First-principles data

gaseous NiCl2(AsH3)⁺ (doublet, cation of: (arsine)dichloronickel) was studied in ωB97X-D3(BJ), where its zero-point energy EZP equals 0.795 eV, its harmonic wavenumber of the lowest-frequency vibration equals 36 cm⁻¹ and its max. harmonic vib. freq. equals 2424 cm⁻¹.
An O atom (neighbours Zn at 1.89 Å (which has 2 O), Zn at 2.00 Å (4 O), Zn at 2.00 Å (4 O), Zn at 2.02 Å (4 O); 3.13 Å from the defect) at an O vacancy (charge +1; the missing O was bonded to 1 In and 3 Zn; nearest metals Zn at 1.9 Å, Zn at 2.5 Å, In at 2.5 Å, Zn at 2.7 Å and Zn at 3.0 Å) in a-In-Zn-O (cation ratio In:Zn = 1:2) was studied in HSE06 on r²SCAN geometries (remark: not checked against measurements; a learned potential made the glass; this form is never the stable one in HSE06), where its ¹⁷O Fermi contact term equals -30.8 MHz, its principal value of A(¹⁷O) with the smallest magnitude equals -21.6 MHz, its ¹⁷O hyperfine coupling Ayy (intermediate-magnitude principal value) equals -22.1 MHz and its ¹⁷O hyperfine principal value (largest in magnitude) equals -48.8 MHz.
The reaction O-H* + WF6 → O-WF5* + HF on amorphous SiO₂ with 4.1 OH/nm² (1.45 nm² supercell) was studied in r²SCAN+rVV10 (remark: one patch of a glass that a learned potential made; the slab has a lower form), where its atoms-in-molecules (AIM) charge of the reacting W atom at the transition state equals 3.46 e and its atoms-in-molecules (AIM) charge of the reacting F atom at the transition state equals -0.70 e.
the dissociation of adsorbed CH₃C(CH)CH₃ into adsorbed CH₃C(C)CH₃ and H on Ru(10-15) was studied in RPBE//rev-vdW-DF2 (remark: not checked against measurements), where its ΔrE for separately adsorbed species equals -0.10 eV.